Simulation summary

BaAl2Te4 (#125), (100) slab, outermost layer 2 Te, subsurface BaAl2, from the bulk band edges by HSE06 => electron affinity 3.7 eV
H-type La2Si2O7 (#2), (001) slab, outermost layer O, subsurface LaO3, from the bulk band edges by r2SCAN => electron affinity 1.3 eV
AgZn2InS4 (#121), (001) slab, outermost layer a half layer of Zn, subsurface 2 S, from the bulk band edges by HSE06 => electron affinity 3.9 eV
SnS2 (#227), (210) slab, outermost layer 0.5 S (out of SnS2), subsurface SnS1.5 (out of SnS2) and SnS2, from the bulk band edges by HSE06 => electron affinity 4.8 eV; vs observed: SnS2 (P-3m1): electron affinity 4.16 eV (single crystal, 300 K, slight surface contamination, possible band bending, XPS and IPES)
RbNaS (#129), (101) slab, outermost layer Rb, subsurface Na, from the bulk band edges by r²SCAN+rVV10 => electron affinity 0.2 eV
SnMoF5 (C2/c), (110) surface, ending in Sn over 2 F, from the bulk band edges by HSE06 => electron affinity 1.7 eV
Cu3POSe3 (Cm), (110) surface, ending in half a plane of Se over Cu, from the bulk band edges by r2SCAN => electron affinity 4.5 eV
C12H14O16Zn3 (#2), (100) slab, outermost layer ZnO, subsurface H, from the bulk band edges by r²SCAN+rVV10 => electron affinity 1.9 eV